Relaxed structures from a DFT study of Mo on Si's site at the threading edge (a-type) dislocation in SiC (P63mc)

They can include metastable forms and reference structures, such as a clean host or a free molecule. Learned potentials proposed many of the starting structures, and made any amorphous part.

The defect in the dipole's cell (C240MoSi239), relaxed in r2SCAN:
480
Lattice="13.9724 -16.1839 0.0157 16.7774 16.1839 -0.0009 0 0 10.0766" pbc="T T T"
Si 19.752 -5.724 0.012
Si 3.008 -3.277 0.006
Si 8.899 -3.332 0.009
Si 11.846 -3.2 0.007
Si 24.579 -3.048 0.013
Si 9.939 -0.522 0.006
Si 26.515 -0.407 0.017
Si 23.375 -0.299 0.042
Si 4.054 2.111 0.011
Si 7.647 2.103 0.021
Si 22.583 2.518 0.016
Si 21.195 5.184 0.013
Si 16.813 13.04 0.001
Si 13.75 13.076 -0.001
Si 4.803 -0.777 0.077
Si 7.106 -0.802 0.111
Si 19.136 -0.282 0.09
C 5.954 -3.48 1.849
C 16.829 2.393 1.85
C 19.747 2.508 1.849
C 14.854 -13.967 1.9
C 10.434 -11.254 1.891
C 13.501 -11.276 1.898
C 16.634 -11.308 1.907
C 8.998 -8.602 1.885
C 12.038 -8.608 1.893
C 15.117 -8.589 1.9
C 18.236 -8.553 1.906
C 21.332 -8.522 1.908
C 7.481 -6.017 1.877
C 10.499 -5.967 1.888
C 13.525 -5.908 1.895
C 16.611 -5.845 1.898
C 19.759 -5.697 1.911
C 22.887 -5.714 1.907
C 8.899 -3.365 1.885
C 3.022 -3.274 1.888
C 11.842 -3.226 1.895
C 14.87 -3.171 1.897
C 17.991 -3.058 1.902
C 24.625 -3.073 1.907
C 21.364 -2.825 1.903
C 7.283 -0.757 1.938
C 4.671 -0.688 1.926
C 1.839 -0.497 1.875
C 10.018 -0.543 1.884
C 12.944 -0.457 1.887
C 15.927 -0.403 1.889
C 26.565 -0.416 1.904
C 29.605 -0.448 1.899
C 23.529 -0.316 1.914
C 18.866 -0.177 1.897
C 4.114 2.096 1.897
C 7.507 2.062 1.904
C 10.77 2.219 1.891
C 28.527 2.248 1.894
C 13.868 2.297 1.878
C 25.512 2.307 1.888
C 22.593 2.456 1.874
C 5.822 4.824 1.892
C 8.976 4.897 1.899
C 12.099 4.98 1.888
C 15.157 5.033 1.878
C 24.195 5.014 1.882
C 18.166 5.083 1.874
C 21.192 5.114 1.878
C 22.724 7.635 1.88
C 10.465 7.689 1.891
C 13.563 7.698 1.885
C 16.616 7.704 1.882
C 19.654 7.676 1.881
C 21.2 10.205 1.875
C 18.179 10.319 1.883
C 12.057 10.39 1.887
C 15.141 10.37 1.885
C 16.821 13.024 1.887
C 13.771 13.058 1.889
Si 18.358 1.481 2.418
Si 13.221 -14.863 2.528
Si 11.928 -12.164 2.526
Si 15.025 -12.183 2.524
Si 10.503 -9.496 2.525
Si 13.568 -9.496 2.526
Si 16.675 -9.487 2.526
Si 19.791 -9.495 2.525
Si 8.999 -6.866 2.524
Si 5.947 -6.83 2.522
Si 12.027 -6.841 2.525
Si 15.092 -6.787 2.525
Si 18.215 -6.694 2.526
Si 21.322 -6.649 2.529
Si 4.447 -4.259 2.515
Si 7.451 -4.3 2.516
Si 10.414 -4.215 2.522
Si 13.401 -4.123 2.523
Si 16.495 -4.038 2.523
Si 26.139 -4.006 2.533
Si 22.947 -3.861 2.539
Si 19.714 -3.79 2.538
Si 5.969 -1.78 2.511
Si 8.716 -1.619 2.521
Si 3.189 -1.511 2.533
Si 11.552 -1.439 2.519
Si 14.525 -1.383 2.514
Si 28.021 -1.35 2.532
Si 17.601 -1.272 2.512
Si 24.943 -1.302 2.537
Si 5.725 0.967 2.469
Si 9.281 1.182 2.503
Si 2.379 1.252 2.505
Si 12.427 1.319 2.509
Si 15.455 1.376 2.501
Si 21.142 1.432 2.454
Si 23.958 1.446 2.523
Si 26.941 1.352 2.528
Si 4.215 3.917 2.5
Si 7.421 3.902 2.499
Si 10.589 4.024 2.508
Si 13.676 4.088 2.508
Si 16.694 4.146 2.499
Si 25.659 4.069 2.523
Si 19.701 4.237 2.481
Si 22.66 4.184 2.519
Si 8.926 6.738 2.514
Si 24.234 6.75 2.522
Si 12.03 6.786 2.514
Si 15.099 6.805 2.513
Si 18.133 6.823 2.517
Si 21.185 6.829 2.524
Si 19.666 9.403 2.521
Si 10.47 9.518 2.516
Si 13.585 9.484 2.516
Si 16.641 9.462 2.518
Si 15.26 12.142 2.519
Si 18.269 12.07 2.521
Si 17.07 14.8 2.516
Si 21.792 -0.951 2.605
C 5.952 -1.868 4.328
C 18.229 1.45 4.307
C 21.163 1.718 4.298
C 13.263 -14.868 4.427
C 11.946 -12.173 4.422
C 15.041 -12.187 4.424
C 10.509 -9.506 4.417
C 13.575 -9.503 4.422
C 16.679 -9.491 4.428
C 19.793 -9.512 4.434
C 9.001 -6.876 4.407
C 12.025 -6.853 4.416
C 5.945 -6.835 4.402
C 15.086 -6.795 4.425
C 18.215 -6.706 4.433
C 21.324 -6.668 4.436
C 4.441 -4.286 4.388
C 7.452 -4.33 4.392
C 10.41 -4.241 4.405
C 13.379 -4.138 4.418
C 16.475 -4.049 4.428
C 26.16 -4.009 4.435
C 22.965 -3.911 4.449
C 19.719 -3.808 4.444
C 8.745 -1.696 4.401
C 3.231 -1.533 4.407
C 11.516 -1.467 4.414
C 14.488 -1.402 4.411
C 28.059 -1.36 4.427
C 17.546 -1.311 4.406
C 24.959 -1.3 4.43
C 21.814 -1.148 4.437
C 5.664 1.051 4.415
C 9.255 1.179 4.421
C 2.413 1.256 4.417
C 12.376 1.307 4.414
C 26.975 1.344 4.423
C 15.4 1.364 4.407
C 23.966 1.428 4.42
C 4.218 3.925 4.41
C 7.412 3.874 4.414
C 10.575 4.011 4.412
C 13.656 4.073 4.409
C 16.674 4.143 4.4
C 25.67 4.057 4.418
C 22.679 4.218 4.4
C 19.671 4.331 4.359
C 8.92 6.72 4.417
C 12.027 6.772 4.414
C 15.094 6.798 4.409
C 18.12 6.831 4.403
C 21.184 6.838 4.404
C 24.24 6.755 4.408
C 19.662 9.394 4.399
C 10.478 9.498 4.421
C 13.593 9.477 4.414
C 16.645 9.459 4.406
C 15.283 12.134 4.411
C 18.286 12.061 4.401
C 17.117 14.785 4.412
Si 14.881 -13.973 5.048
Si 10.448 -11.265 5.047
Si 13.515 -11.284 5.045
Si 16.64 -11.313 5.04
Si 9.004 -8.605 5.045
Si 12.042 -8.617 5.045
Si 15.118 -8.595 5.044
Si 18.237 -8.564 5.044
Si 21.331 -8.535 5.046
Si 7.48 -6.032 5.043
Si 10.495 -5.982 5.044
Si 13.516 -5.918 5.043
Si 16.604 -5.852 5.045
Si 19.759 -5.715 5.043
Si 22.901 -5.74 5.048
Si 5.95 -3.524 5.046
Si 8.891 -3.42 5.048
Si 3.046 -3.287 5.035
Si 11.815 -3.243 5.041
Si 14.84 -3.179 5.04
Si 17.978 -3.069 5.045
Si 4.786 -0.705 5.001
Si 12.892 -0.474 5.044
Si 15.896 -0.41 5.037
Si 23.467 -0.328 5.039
Si 18.937 -0.237 4.977
Si 7.497 2.02 5.037
Si 4.112 2.111 5.022
Si 10.745 2.211 5.036
Si 28.554 2.237 5.049
Si 13.829 2.281 5.037
Si 16.779 2.391 5.046
Mo 19.698 2.459 5.049
Si 5.821 4.812 5.029
Si 8.966 4.873 5.026
Si 12.086 4.967 5.031
Si 15.136 5.025 5.033
Si 24.215 5.024 5.046
Si 18.129 5.101 5.041
Si 21.204 5.121 5.037
Si 22.727 7.636 5.043
Si 10.465 7.672 5.032
Si 13.56 7.692 5.034
Si 16.607 7.709 5.037
Si 19.65 7.676 5.04
Si 21.197 10.194 5.04
Si 18.186 10.316 5.036
Si 12.066 10.386 5.036
Si 15.151 10.368 5.036
Si 16.851 13.018 5.037
Si 13.8 13.055 5.035
Si 24.641 -3.07 5.052
Si 21.408 -2.879 5.054
Si 7.259 -1.017 5.095
Si 9.954 -0.561 5.063
Si 1.914 -0.506 5.057
Si 29.657 -0.456 5.055
Si 26.594 -0.425 5.05
Si 25.526 2.288 5.054
Si 22.633 2.501 5.06
C 14.871 -13.968 6.942
C 13.507 -11.272 6.935
C 16.631 -11.305 6.936
C 10.444 -11.25 6.933
C 9.007 -8.582 6.925
C 12.04 -8.599 6.931
C 15.116 -8.587 6.937
C 18.236 -8.569 6.943
C 21.333 -8.537 6.945
C 7.484 -6.002 6.917
C 10.493 -5.949 6.926
C 13.518 -5.899 6.933
C 16.61 -5.848 6.942
C 19.752 -5.73 6.945
C 5.951 -3.502 6.908
C 8.867 -3.351 6.914
C 3.04 -3.285 6.905
C 11.81 -3.219 6.926
C 14.853 -3.166 6.931
C 17.995 -3.072 6.942
C 5.129 -0.786 6.875
C 6.768 -0.809 6.889
C 2.038 -0.511 6.939
C 9.799 -0.547 6.94
C 12.862 -0.466 6.93
C 29.685 -0.454 6.942
C 15.902 -0.414 6.92
C 26.61 -0.421 6.939
C 18.941 -0.316 6.87
C 23.565 -0.336 6.922
C 4.111 2.115 6.925
C 7.583 2.093 6.935
C 10.792 2.232 6.931
C 28.548 2.245 6.937
C 13.872 2.292 6.925
C 25.528 2.299 6.937
C 16.874 2.357 6.919
C 22.639 2.539 6.91
C 5.831 4.803 6.931
C 8.993 4.907 6.921
C 12.108 4.988 6.923
C 15.165 5.03 6.92
C 24.212 5.05 6.924
C 18.163 5.106 6.917
C 21.187 5.16 6.906
C 10.468 7.69 6.928
C 13.567 7.704 6.925
C 16.616 7.72 6.919
C 19.649 7.7 6.914
C 22.727 7.665 6.917
C 21.197 10.217 6.913
C 18.183 10.331 6.916
C 12.056 10.399 6.93
C 15.148 10.381 6.924
C 16.849 13.028 6.92
C 13.783 13.064 6.925
C 22.88 -5.724 6.951
C 24.603 -3.061 6.95
C 21.312 -2.862 6.962
C 19.768 2.558 7.028
Si 4.577 -2.495 7.546
Si 16.526 -13.108 7.569
Si 13.362 -13.05 7.568
Si 11.994 -10.37 7.566
Si 15.085 -10.389 7.565
Si 18.23 -10.424 7.566
Si 8.97 -10.316 7.568
Si 7.492 -7.715 7.565
Si 10.523 -7.704 7.565
Si 13.567 -7.69 7.564
Si 16.661 -7.667 7.565
Si 19.777 -7.598 7.566
Si 22.875 -7.575 7.57
Si 5.956 -5.185 7.564
Si 8.961 -5.096 7.568
Si 11.965 -5.004 7.562
Si 15.02 -4.965 7.562
Si 18.13 -4.884 7.564
Si 24.49 -4.859 7.569
Si 21.311 -4.757 7.571
Si 7.339 -2.546 7.569
Si 10.242 -2.329 7.563
Si 13.251 -2.256 7.56
Si 16.324 -2.201 7.559
Si 26.259 -2.193 7.57
Si 19.509 -2.075 7.558
Si 23.078 -2.078 7.576
Si 3.757 0.341 7.566
Si 8.083 0.339 7.585
Si 0.565 0.445 7.56
Si 11.227 0.454 7.567
Si 14.289 0.51 7.561
Si 25.17 0.531 7.571
Si 28.216 0.477 7.572
Si 17.301 0.578 7.551
Si 20.133 0.83 7.593
Si 22.347 0.834 7.565
Si 5.84 2.932 7.568
Si 9.123 3.098 7.556
Si 12.274 3.195 7.556
Si 27.082 3.17 7.57
Si 15.313 3.254 7.556
Si 24.145 3.32 7.571
Si 18.236 3.386 7.586
Si 21.233 3.481 7.597
Si 7.388 5.785 7.552
Si 10.518 5.869 7.552
Si 13.612 5.919 7.554
Si 16.641 5.97 7.558
Si 19.664 5.987 7.562
Si 22.724 5.955 7.565
Si 21.191 8.506 7.561
Si 12.02 8.601 7.554
Si 15.098 8.611 7.556
Si 18.144 8.588 7.557
Si 19.728 11.155 7.557
Si 13.636 11.286 7.555
Si 16.705 11.26 7.556
Si 18.424 13.899 7.555
Si 15.383 13.958 7.555
C 8.956 -10.313 9.449
C 7.493 -7.701 9.444
C 5.96 -5.155 9.435
C 8.977 -5.079 9.45
C 4.52 -2.482 9.428
C 7.396 -2.504 9.436
C 3.568 0.369 9.435
C 8.279 0.379 9.441
C 11.335 0.478 9.448
C 14.379 0.532 9.449
C 17.436 0.604 9.43
C 15.356 3.272 9.434
C 24.104 3.319 9.44
C 18.291 3.383 9.439
C 21.213 3.514 9.445
C 13.628 5.929 9.448
C 16.657 5.973 9.442
C 19.668 6 9.439
C 22.724 5.968 9.44
C 21.196 8.516 9.442
C 15.099 8.617 9.448
C 18.142 8.594 9.445
C 19.715 11.16 9.446
C 16.69 11.269 9.449
C 18.375 13.911 9.447
C 15.337 13.966 9.45
C 14.44 -15.725 9.46
C 16.497 -13.099 9.472
C 13.326 -13.039 9.463
C 11.98 -10.361 9.458
C 15.074 -10.381 9.466
C 18.23 -10.424 9.473
C 10.523 -7.696 9.453
C 13.568 -7.68 9.461
C 16.664 -7.661 9.466
C 19.775 -7.588 9.473
C 22.876 -7.569 9.474
C 11.98 -4.988 9.458
C 15.036 -4.951 9.461
C 18.141 -4.872 9.466
C 24.479 -4.853 9.47
C 21.311 -4.754 9.48
C 10.292 -2.304 9.453
C 13.301 -2.238 9.457
C 16.373 -2.184 9.461
C 26.215 -2.185 9.47
C 19.559 -2.061 9.479
C 23.033 -2.079 9.479
C 28.136 0.488 9.463
C 25.048 0.551 9.465
C 22.05 0.842 9.455
C 20.416 0.854 9.467
C 5.845 2.892 9.466
C 9.155 3.115 9.463
C 12.314 3.213 9.452
C 27.044 3.183 9.455
C 7.389 5.787 9.459
C 10.53 5.881 9.456
C 12.021 8.609 9.452
C 13.62 11.293 9.451
Si 14.822 -13.962 10.087
Si 13.488 -11.265 10.085
Si 16.616 -11.299 10.087
Si 10.425 -11.24 10.085
Si 9 -8.576 10.084
Si 12.037 -8.591 10.083
Si 15.113 -8.578 10.083
Si 18.235 -8.562 10.084
Si 21.332 -8.527 10.087
Si 7.484 -5.98 10.082
Si 10.502 -5.94 10.083
Si 13.53 -5.886 10.081
Si 16.62 -5.835 10.08
Si 22.878 -5.717 10.086
Si 5.951 -3.438 10.064
Si 14.889 -3.147 10.082
Si 18.025 -3.051 10.083
Si 21.312 -2.88 10.087
Si 1.908 -0.499 10.069
Si 12.951 -0.446 10.08
Si 16.009 -0.39 10.081
Si 29.603 -0.443 10.089
Si 10.844 2.245 10.076
Si 13.925 2.306 10.069
Si 25.477 2.311 10.085
Si 28.5 2.253 10.086
Si 16.916 2.367 10.055
Si 19.817 2.543 10.065
Si 5.831 4.804 10.07
Si 9.008 4.922 10.076
Si 12.126 5 10.072
Si 15.182 5.042 10.069
Si 24.194 5.046 10.084
Si 18.184 5.112 10.076
Si 10.473 7.7 10.072
Si 13.57 7.714 10.072
Si 16.62 7.724 10.075
Si 19.654 7.714 10.08
Si 22.73 7.675 10.081
Si 21.201 10.238 10.079
Si 18.173 10.336 10.078
Si 12.046 10.409 10.072
Si 15.136 10.389 10.075

The defect in the dipole's cell (C240MoSi239, net moment 2 μB), relaxed in r2SCAN:
480
Lattice="13.9724 -16.1839 0.0157 16.7774 16.1839 -0.0009 0 0 10.0766" pbc="T T T"
Si 7.485 -5.986 0.006
Si 19.749 -5.713 0.012
Si 3.016 -3.272 0.008
Si 8.901 -3.337 0.01
Si 11.846 -3.201 0.01
Si 14.889 -3.143 0.009
Si 18.026 -3.037 0.011
Si 9.938 -0.526 0.008
Si 12.948 -0.447 0.008
Si 16.006 -0.384 0.014
Si 26.519 -0.395 0.012
Si 23.379 -0.289 0.03
Si 4.054 2.118 0.01
Si 7.641 2.103 0.023
Si 10.837 2.24 0.004
Si 19.822 2.535 0.008
Si 22.566 2.509 0.018
Si 8.997 4.92 0.001
Si 18.196 5.092 0.005
Si 21.191 5.165 0.014
Si 13.528 7.694 0.021
Si 16.644 7.7 0.023
Si 19.665 7.705 0.006
Si 21.207 10.235 0.004
Si 18.183 10.34 0.006
Si 15.132 10.429 0.021
Si 16.824 13.056 0.004
Si 4.81 -0.772 0.079
Si 7.111 -0.804 0.112
Si 19.133 -0.259 0.107
C 14.857 -13.96 1.898
C 10.434 -11.252 1.889
C 13.502 -11.271 1.897
C 16.633 -11.301 1.907
C 8.995 -8.606 1.885
C 12.037 -8.607 1.893
C 15.116 -8.583 1.9
C 18.234 -8.546 1.906
C 21.327 -8.517 1.909
C 7.481 -6.021 1.878
C 10.498 -5.97 1.888
C 13.524 -5.906 1.896
C 16.611 -5.837 1.899
C 19.759 -5.688 1.911
C 22.889 -5.71 1.905
C 5.957 -3.479 1.851
C 8.902 -3.372 1.885
C 3.028 -3.27 1.889
C 11.841 -3.228 1.898
C 14.869 -3.167 1.9
C 24.633 -3.07 1.903
C 17.992 -3.045 1.907
C 21.375 -2.821 1.896
C 7.292 -0.762 1.938
C 4.678 -0.682 1.928
C 1.849 -0.49 1.875
C 10.018 -0.547 1.886
C 12.939 -0.456 1.891
C 15.919 -0.398 1.895
C 26.58 -0.41 1.897
C 29.616 -0.441 1.895
C 23.558 -0.314 1.892
C 18.851 -0.152 1.916
C 4.112 2.103 1.897
C 7.498 2.061 1.905
C 10.761 2.215 1.894
C 13.864 2.298 1.885
C 25.518 2.31 1.879
C 28.532 2.254 1.89
C 16.836 2.395 1.867
C 22.585 2.443 1.882
C 19.763 2.5 1.864
C 5.818 4.829 1.893
C 8.969 4.897 1.901
C 12.091 4.976 1.893
C 15.153 5.031 1.883
C 24.189 5.006 1.882
C 18.171 5.072 1.877
C 21.185 5.102 1.882
C 22.723 7.63 1.879
C 10.458 7.69 1.892
C 13.555 7.694 1.899
C 16.625 7.698 1.897
C 19.66 7.674 1.879
C 21.203 10.204 1.877
C 18.186 10.322 1.884
C 12.059 10.391 1.885
C 15.146 10.38 1.898
C 16.832 13.033 1.887
C 13.777 13.064 1.885
Si 13.226 -14.854 2.525
Si 11.927 -12.159 2.524
Si 15.024 -12.176 2.523
Si 10.501 -9.496 2.524
Si 13.567 -9.491 2.526
Si 16.673 -9.48 2.525
Si 19.785 -9.489 2.525
Si 8.998 -6.872 2.524
Si 5.949 -6.838 2.523
Si 12.027 -6.841 2.525
Si 15.092 -6.78 2.526
Si 18.214 -6.684 2.526
Si 21.318 -6.641 2.527
Si 4.454 -4.26 2.517
Si 7.453 -4.305 2.517
Si 10.416 -4.22 2.523
Si 13.402 -4.121 2.526
Si 16.498 -4.027 2.527
Si 26.142 -3.999 2.529
Si 19.718 -3.773 2.535
Si 22.947 -3.849 2.529
Si 5.976 -1.777 2.512
Si 8.72 -1.627 2.522
Si 3.197 -1.505 2.535
Si 11.552 -1.442 2.522
Si 14.523 -1.378 2.519
Si 17.601 -1.252 2.521
Si 24.96 -1.294 2.526
Si 28.032 -1.338 2.527
Si 5.715 0.978 2.471
Si 9.273 1.174 2.505
Si 2.381 1.261 2.505
Si 12.424 1.316 2.514
Si 15.459 1.381 2.512
Si 23.963 1.448 2.514
Si 26.945 1.36 2.524
Si 18.378 1.514 2.495
Si 4.211 3.924 2.5
Si 7.413 3.902 2.5
Si 10.578 4.018 2.51
Si 13.673 4.083 2.514
Si 16.698 4.142 2.51
Si 25.656 4.068 2.52
Si 19.702 4.211 2.52
Si 22.653 4.167 2.526
Si 8.915 6.738 2.514
Si 24.232 6.739 2.522
Si 12.013 6.776 2.514
Si 15.099 6.795 2.512
Si 18.151 6.805 2.515
Si 21.189 6.813 2.524
Si 19.674 9.397 2.522
Si 10.465 9.522 2.513
Si 13.582 9.487 2.512
Si 16.653 9.463 2.513
Si 18.278 12.075 2.522
Si 15.269 12.161 2.514
Si 17.081 14.812 2.515
Si 21.809 -0.908 2.556
Si 21.136 1.444 2.564
C 5.956 -1.867 4.329
C 13.271 -14.861 4.425
C 11.948 -12.168 4.419
C 15.042 -12.181 4.423
C 10.508 -9.506 4.415
C 13.575 -9.498 4.421
C 16.678 -9.484 4.428
C 19.789 -9.505 4.433
C 8.999 -6.884 4.407
C 12.026 -6.854 4.416
C 5.945 -6.846 4.403
C 15.088 -6.788 4.426
C 18.215 -6.696 4.434
C 21.324 -6.66 4.435
C 4.446 -4.288 4.389
C 7.453 -4.336 4.393
C 10.412 -4.247 4.406
C 13.381 -4.136 4.42
C 16.48 -4.035 4.431
C 26.172 -4.011 4.432
C 22.976 -3.904 4.443
C 19.724 -3.791 4.443
C 8.75 -1.707 4.401
C 3.24 -1.528 4.409
C 11.515 -1.469 4.417
C 14.483 -1.399 4.416
C 28.078 -1.354 4.423
C 17.549 -1.282 4.415
C 25.004 -1.304 4.422
C 21.964 -1.198 4.388
C 5.657 1.059 4.416
C 9.246 1.173 4.423
C 2.417 1.263 4.416
C 12.368 1.308 4.42
C 26.987 1.349 4.419
C 15.393 1.373 4.417
C 23.994 1.424 4.407
C 18.291 1.582 4.397
C 21.104 1.576 4.408
C 4.215 3.932 4.41
C 7.405 3.875 4.415
C 10.565 4.007 4.415
C 13.651 4.074 4.416
C 25.67 4.056 4.414
C 16.667 4.153 4.409
C 19.671 4.247 4.4
C 22.662 4.175 4.405
C 8.913 6.721 4.417
C 24.234 6.737 4.408
C 12.011 6.765 4.412
C 15.088 6.797 4.408
C 18.138 6.812 4.393
C 21.183 6.816 4.402
C 19.667 9.389 4.401
C 10.479 9.5 4.42
C 13.595 9.477 4.415
C 16.654 9.461 4.4
C 18.293 12.063 4.403
C 15.295 12.152 4.401
C 17.129 14.794 4.41
Si 14.884 -13.965 5.046
Si 10.442 -11.265 5.044
Si 13.513 -11.279 5.043
Si 16.637 -11.305 5.04
Si 8.997 -8.617 5.044
Si 12.04 -8.617 5.044
Si 15.117 -8.588 5.044
Si 18.233 -8.555 5.044
Si 21.323 -8.529 5.045
Si 7.48 -6.041 5.043
Si 10.494 -5.989 5.044
Si 13.515 -5.915 5.045
Si 16.604 -5.839 5.046
Si 19.756 -5.701 5.042
Si 22.899 -5.733 5.046
Si 5.955 -3.526 5.047
Si 8.894 -3.43 5.049
Si 3.056 -3.282 5.036
Si 11.816 -3.246 5.043
Si 14.841 -3.173 5.044
Si 24.655 -3.062 5.045
Si 17.977 -3.037 5.049
Si 4.796 -0.698 5.002
Si 12.889 -0.474 5.048
Si 15.882 -0.397 5.046
Si 26.615 -0.417 5.043
Si 23.533 -0.318 5.029
Si 18.807 -0.077 5.013
Si 7.488 2.017 5.038
Si 4.111 2.119 5.022
Si 10.737 2.202 5.038
Si 28.558 2.244 5.046
Si 13.829 2.275 5.042
Si 25.526 2.289 5.046
Si 22.58 2.413 5.034
Si 19.722 2.512 5.042
Si 5.816 4.817 5.03
Si 8.957 4.871 5.026
Si 12.078 4.952 5.033
Si 15.139 5.017 5.035
Si 24.194 4.995 5.043
Si 18.155 5.073 5.035
Si 21.181 5.086 5.034
Si 22.723 7.618 5.041
Si 10.451 7.673 5.029
Si 13.547 7.682 4.998
Si 16.628 7.693 4.984
Si 19.662 7.664 5.036
Si 21.204 10.19 5.04
Si 18.2 10.318 5.035
Si 12.065 10.39 5.032
Si 15.16 10.385 4.991
Si 16.867 13.032 5.034
Si 13.807 13.067 5.028
Si 21.415 -2.882 5.059
Si 7.27 -1.03 5.1
Si 9.954 -0.568 5.064
Si 1.926 -0.496 5.057
Si 29.669 -0.446 5.052
Si 16.79 2.392 5.051
C 14.873 -13.96 6.94
C 13.507 -11.267 6.933
C 16.63 -11.299 6.935
C 10.442 -11.249 6.93
C 9.005 -8.588 6.924
C 12.04 -8.598 6.931
C 15.115 -8.581 6.937
C 18.232 -8.562 6.943
C 21.323 -8.532 6.944
C 7.485 -6.007 6.917
C 10.493 -5.952 6.926
C 13.518 -5.897 6.934
C 16.61 -5.84 6.943
C 19.75 -5.719 6.944
C 22.879 -5.717 6.949
C 5.956 -3.502 6.909
C 8.868 -3.357 6.915
C 3.049 -3.279 6.906
C 11.809 -3.221 6.927
C 14.852 -3.163 6.935
C 17.992 -3.061 6.946
C 24.611 -3.057 6.944
C 5.136 -0.782 6.876
C 6.772 -0.809 6.889
C 9.795 -0.553 6.941
C 2.051 -0.498 6.939
C 12.856 -0.466 6.934
C 15.892 -0.409 6.929
C 26.617 -0.414 6.934
C 29.692 -0.443 6.939
C 18.925 -0.303 6.874
C 23.571 -0.332 6.913
C 4.112 2.122 6.925
C 7.577 2.093 6.936
C 10.778 2.222 6.934
C 13.861 2.292 6.933
C 25.527 2.302 6.931
C 28.55 2.251 6.934
C 16.855 2.362 6.933
C 22.63 2.528 6.9
C 19.74 2.563 6.91
C 5.827 4.809 6.931
C 8.983 4.906 6.922
C 12.085 4.964 6.926
C 15.159 5.026 6.927
C 24.207 5.041 6.922
C 18.164 5.102 6.916
C 21.184 5.155 6.904
C 13.471 7.633 6.905
C 10.443 7.688 6.927
C 16.684 7.695 6.869
C 19.663 7.697 6.913
C 22.729 7.657 6.917
C 21.204 10.216 6.914
C 18.196 10.337 6.92
C 12.059 10.4 6.929
C 15.189 10.487 6.886
C 13.79 13.079 6.919
C 16.871 13.058 6.919
C 21.313 -2.848 6.959
Si 4.587 -2.491 7.547
Si 16.526 -13.101 7.569
Si 13.362 -13.043 7.566
Si 11.99 -10.369 7.564
Si 15.082 -10.382 7.564
Si 18.226 -10.416 7.566
Si 8.962 -10.324 7.565
Si 7.492 -7.723 7.564
Si 10.52 -7.709 7.565
Si 13.564 -7.688 7.564
Si 16.657 -7.659 7.565
Si 19.768 -7.588 7.566
Si 22.856 -7.568 7.57
Si 5.963 -5.186 7.565
Si 8.962 -5.102 7.568
Si 11.964 -5.007 7.564
Si 15.018 -4.96 7.564
Si 18.127 -4.87 7.565
Si 24.483 -4.848 7.567
Si 21.306 -4.743 7.57
Si 7.344 -2.549 7.571
Si 10.242 -2.334 7.565
Si 13.249 -2.257 7.563
Si 16.32 -2.193 7.565
Si 26.258 -2.177 7.567
Si 23.082 -2.066 7.569
Si 19.496 -2.046 7.559
Si 3.766 0.349 7.567
Si 8.084 0.338 7.586
Si 11.222 0.446 7.57
Si 0.572 0.455 7.559
Si 14.283 0.509 7.569
Si 25.17 0.542 7.565
Si 28.22 0.487 7.568
Si 17.29 0.591 7.565
Si 22.33 0.832 7.553
Si 20.11 0.875 7.56
Si 5.837 2.937 7.568
Si 9.114 3.094 7.558
Si 12.262 3.175 7.562
Si 15.315 3.24 7.568
Si 27.077 3.173 7.565
Si 24.125 3.309 7.564
Si 18.255 3.364 7.569
Si 21.196 3.456 7.558
Si 7.379 5.788 7.553
Si 10.504 5.861 7.555
Si 13.592 5.862 7.565
Si 16.652 5.934 7.568
Si 22.717 5.94 7.564
Si 19.669 5.976 7.563
Si 21.204 8.502 7.561
Si 11.971 8.606 7.558
Mo 15.076 8.62 7.559
Si 18.186 8.596 7.569
Si 19.747 11.162 7.558
Si 13.618 11.316 7.557
Si 16.752 11.308 7.565
Si 18.444 13.92 7.557
Si 15.395 13.975 7.554
C 8.951 -10.317 9.448
C 7.491 -7.705 9.444
C 5.962 -5.155 9.436
C 4.526 -2.478 9.43
C 7.399 -2.506 9.436
C 3.575 0.374 9.435
C 8.278 0.38 9.442
C 17.427 0.609 9.442
C 22.044 0.834 9.446
C 20.405 0.861 9.445
C 27.045 3.186 9.45
C 15.353 3.271 9.446
C 24.094 3.312 9.438
C 18.297 3.373 9.433
C 21.201 3.505 9.424
C 16.657 5.968 9.447
C 19.666 5.998 9.44
C 22.718 5.961 9.44
C 21.198 8.516 9.441
C 19.719 11.163 9.447
C 13.619 11.303 9.449
C 18.384 13.919 9.447
C 15.345 13.973 9.448
C 14.448 -15.719 9.458
C 16.498 -13.093 9.472
C 13.328 -13.034 9.461
C 11.978 -10.36 9.456
C 15.073 -10.376 9.465
C 18.228 -10.418 9.473
C 10.52 -7.699 9.453
C 13.566 -7.677 9.461
C 16.661 -7.654 9.467
C 19.771 -7.581 9.473
C 22.868 -7.563 9.473
C 8.977 -5.083 9.45
C 11.978 -4.989 9.459
C 15.034 -4.947 9.463
C 18.14 -4.862 9.468
C 24.478 -4.848 9.467
C 21.309 -4.747 9.476
C 10.291 -2.307 9.454
C 13.298 -2.237 9.46
C 16.37 -2.178 9.466
C 26.219 -2.178 9.465
C 23.038 -2.076 9.471
C 19.558 -2.048 9.484
C 11.33 0.476 9.45
C 14.371 0.533 9.455
C 28.143 0.494 9.459
C 25.055 0.555 9.455
C 5.842 2.896 9.466
C 9.148 3.116 9.465
C 12.306 3.208 9.457
C 7.384 5.792 9.46
C 10.522 5.881 9.459
C 13.618 5.922 9.456
C 12.007 8.609 9.453
C 18.142 8.593 9.45
C 16.695 11.278 9.455
C 15.09 8.618 9.552
Si 14.824 -13.953 10.085
Si 13.487 -11.26 10.084
Si 16.614 -11.292 10.086
Si 10.422 -11.24 10.082
Si 8.996 -8.582 10.083
Si 12.035 -8.59 10.083
Si 15.111 -8.573 10.083
Si 18.23 -8.554 10.084
Si 21.323 -8.521 10.087
Si 10.501 -5.944 10.083
Si 13.529 -5.884 10.083
Si 16.619 -5.826 10.082
Si 22.872 -5.709 10.084
Si 5.956 -3.438 10.066
Si 24.578 -3.038 10.086
Si 21.31 -2.868 10.083
Si 1.917 -0.489 10.07
Si 29.61 -0.431 10.087
Si 13.924 2.303 10.078
Si 25.473 2.315 10.079
Si 28.5 2.261 10.082
Si 16.926 2.367 10.071
Si 5.826 4.809 10.07
Si 12.113 4.989 10.078
Si 15.181 5.031 10.079
Si 24.186 5.036 10.083
Si 10.454 7.698 10.073
Si 22.731 7.665 10.082
Si 12.038 10.416 10.072
Si 13.752 13.095 10.073
